Simulation summary

Y-Co-Zn compound YCo4Zn (space group #216) | r2SCAN meta-GGA | magnetization: 0.83 T | spin polarization at the Fermi level: -54 %
neptunium tin chloride NpSn2Cl8 (space group #12) | r2SCAN+rVV10 | magnetization: 0.11 T